Calculated properties

## amorphous In-Ga-Zn oxide (In:Ga:Zn = 1:1:2), 18 Ga atoms, defect-free, quenched sample 8
LAK on r²SCAN geometries results
remark: such values missed their lab check; a learned potential made the glass
mean absolute C_Q(⁷¹Ga) (all sites): 13.8 MHz
mean gallium-71 quadrupolar coupling magnitude C_Q for the 16 atoms with 4 oxygen nearest neighbours: 14.1 MHz

## amorphous In-Ga-Zn oxide (In:Ga:Zn = 4:2:3), Ga atom (bonded to 4 O; 3.92 Å from the defect) at an O vacancy (charge +2; the missing O was bonded to 4 In; nearest metals In at 2.3 Å, In at 2.5 Å, In at 2.6 Å, Zn at 3.2 Å and In at 3.4 Å)
HSE06 on r²SCAN geometries results
remark: such values missed their lab check; a learned potential made the glass
⁷¹Ga quadrupolar coupling constant C_Q: -14.4 MHz

## wurtzite Al0.67Sc0.33N(0001) capacitor with short-circuited Mo(110) electrodes, 8 cation planes thick, ordered alloy with zigzag chains of the rarer cation, bcc Mo strained to fit the film, abrupt single-domain model, with Al in place of all the outermost cations at its top interface, polarized away from the top interface
PBEsol on r²SCAN+rVV10 geometries results
remark: the same calculation in HSE06 missed its lab check
electron barrier height for polarization directed away from the interface: 0.73 eV
Φn (P pointing toward the interface): 1.19 eV
p-type SBH (polarization away from the interface): 2.17 eV
Φp (P pointing toward the interface): 1.71 eV

## (101) face of α-cristobalite (SiO2) bearing 4.9 single silanols (≡Si–OH) per square nanometre, reaction O-Zr(NMe2)3* + H2S → O-Zr(NMe2)2(SH)* + HNMe2 (co-reactant's ligand exchange; following O-H* + Zr(NMe2)4 → O-Zr(NMe2)3* + HNMe2; the grafted Zr is bonded to one O and one OH of the surface), 1.63 nm² cell
transition-state theory on rev-vdW-DF2//r²SCAN+rVV10 results
remark: r2SCAN+rVV10 missed its lab check on barriers; the products lie above the transition state; the starting surface has a lower form
decadic logarithm of the rate of passage over the barrier (s⁻¹ per empty site) starting from gas at 1 Torr and 100 °C: 4.6
decadic logarithm of the rate of passage over the barrier (s⁻¹ per empty site) starting from gas at 1 Torr and 200 °C: 4.0
decadic logarithm of the rate of passage over the barrier (s⁻¹ per empty site) starting from gas at 1 Torr and 300 °C: 3.6
decadic logarithm of the rate of passage over the barrier (s⁻¹ per empty site) starting from gas at 1 Torr and 400 °C: 3.4
log10 of the rate constant (s⁻¹) for reaction from the adsorbed state at 100 °C: 8.9
log10 of the rate constant (s⁻¹) for reaction from the adsorbed state at 200 °C: 9.6

## Si(110) with a monolayer of H (one on each outermost Si atom), etch step (*Si)(*SiH)2Si• + SF4(g) → (*Si)(*SiH)2SiF + SF3(g) (the dangling bond taking F from SF4), 1.25 nm² cell
RPBE//r²SCAN+rVV10 results
remark: not checked against measurements; a structure isn't fully relaxed
reaction energy from separated reactants to separated products: -1.73 eV
energy required to desorb the volatile reaction product: -0.07 eV

## InN (space group P63mc) with 2.78% Si occupancy of the In sites (8.9×10²⁰ Si atoms per cm³), periodic array of neutral dopants, at the undoped r2SCAN lattice, no spin-orbit coupling
HSE06 on r²SCAN geometries results
remark: this method missed its lab check
calculated dopant-induced band-gap change ΔEg between host-derived band edges: -0.079 eV

## non-crystalline In–Ga–Zn oxide with [In]:[Ga]:[Zn] = 2:3:1, Ga atom (bonded to 5 O at 1.85 to 2.14 Å), defect-free, quenched sample 3
r²SCAN with semicore states results
remark: such values missed their lab check; a learned potential made the glass
⁷¹Ga quadrupolar coupling constant C_Q: -16.3 MHz

## amorphous Ga-Zn-O with Ga:Zn = 5:1, Ga atom (bonded to 5 O; 3.47 Å from the defect) at an O vacancy with one H 2.0 Å away (charge -1; as H on metal; the missing O was bonded to 3 Ga; the metals nearest to the vacant site are Ga at 1.2 Å, Ga at 1.5 Å, Ga at 2.9 Å, Ga at 3.3 Å and Ga at 3.5 Å)
LAK on r²SCAN geometries results
remark: such values missed their lab check; a learned potential made the glass; metals trap two of the electrons; includes a lasting rearrangement of the glass
⁷¹Ga quadrupolar coupling constant C_Q: 11.9 MHz